Relaxed structures from a DFT study of the reaction Si2Cl6* → SiCl2SiCl3* + Cl* on Si-terminated CoSi2(111) precovered with 3.6 CO per nm²

They can include metastable forms and reference structures, such as a clean host or a free molecule. Learned potentials proposed many of the starting structures, and made any amorphous part.

A slab (C4Co36O4Si72), relaxed in rev-vdW-DF2 with the first 54 atoms held:
116
Lattice="11.3475 0 0 -5.6737 9.8272 0 0 0 30" pbc="T T F"
Si 0 2.184 6
Si 3.783 2.184 6
Si 7.565 2.184 6
Si -1.891 5.46 6
Si 1.891 5.46 6
Si 5.674 5.46 6
Si -3.782 8.735 6
Si 0 8.735 6
Si 3.783 8.735 6
Co 1.891 1.092 6.772
Co 5.674 1.092 6.772
Co 9.456 1.092 6.772
Co 0 4.368 6.772
Co 3.783 4.368 6.772
Co 7.565 4.368 6.772
Co -1.891 7.643 6.772
Co 1.891 7.643 6.772
Co 5.674 7.643 6.772
Si 0 0 7.544
Si 3.783 0 7.544
Si 7.565 0 7.544
Si -1.891 3.276 7.544
Si 1.891 3.276 7.544
Si 5.674 3.276 7.544
Si -3.783 6.552 7.544
Si 0 6.552 7.544
Si 3.783 6.552 7.544
Si 1.891 1.092 9.088
Si 5.674 1.092 9.088
Si 9.456 1.092 9.088
Si 0 4.368 9.088
Si 3.783 4.368 9.088
Si 7.565 4.368 9.088
Si -1.891 7.643 9.088
Si 1.891 7.643 9.088
Si 5.674 7.643 9.088
Co 0 0 9.861
Co 3.783 0 9.861
Co 7.565 0 9.861
Co -1.891 3.276 9.861
Co 1.891 3.276 9.861
Co 5.674 3.276 9.861
Co -3.783 6.552 9.861
Co 0 6.552 9.861
Co 3.783 6.552 9.861
Si 0 2.184 10.633
Si 3.783 2.184 10.633
Si 7.565 2.184 10.633
Si -1.891 5.46 10.633
Si 1.891 5.46 10.633
Si 5.674 5.46 10.633
Si -3.782 8.735 10.633
Si 0 8.735 10.633
Si 3.783 8.735 10.633
Si 7.566 0.002 12.162
Si 11.324 0 12.162
Si 1.9 3.288 12.178
Si 5.644 3.288 12.178
Si 9.447 3.264 12.182
Si -3.793 6.577 12.167
Si -0.01 6.578 12.168
Si 3.771 6.558 12.151
Si -1.902 9.818 12.172
Co -1.9 5.469 12.908
Co 1.882 5.489 12.949
Co 5.661 5.489 12.947
Co 0.011 2.178 12.95
Co 3.772 2.165 13
Co 7.534 2.18 12.95
Co 3.772 8.72 12.99
Co -3.813 8.754 12.996
Co 0.011 8.754 12.996
Si 1.877 1.099 13.748
Si 5.664 1.099 13.747
Si 9.445 1.102 13.685
Si -0.012 4.376 13.677
Si 3.769 4.379 13.696
Si 7.553 4.378 13.676
Si -1.902 7.648 13.691
Si 1.882 7.65 13.721
Si 5.658 7.651 13.723
Si 0.001 2.218 15.231
Si 7.523 2.221 15.231
Si -1.911 5.448 15.17
Si 1.845 5.517 15.222
Si 5.678 5.518 15.221
Si 3.762 2.187 15.292
Si -3.843 8.735 15.278
Si 0.019 8.736 15.279
Si 3.761 8.701 15.265
Co 9.435 1.111 15.992
Co -0.019 4.383 16.003
Co 3.761 4.388 16.008
Co 7.541 4.386 16.001
Co -1.913 7.654 16.003
Co 1.874 1.107 16.364
Co 5.648 1.109 16.364
Co 1.869 7.667 16.372
Co 5.652 7.666 16.369
Si 7.631 0.079 16.63
Si 11.239 0.077 16.628
Si 9.435 3.306 16.643
Si 3.761 6.465 16.65
Si -1.91 9.737 16.622
Si 1.865 3.404 16.654
Si 5.66 3.406 16.651
Si -3.704 6.499 16.669
Si -0.119 6.498 16.669
C 1.897 1.139 18.111
C 5.627 1.159 18.11
C 1.83 7.678 18.117
C 5.716 7.676 18.114
O 1.911 1.147 19.273
O 5.613 1.179 19.272
O 1.816 7.694 19.279
O 5.746 7.691 19.276
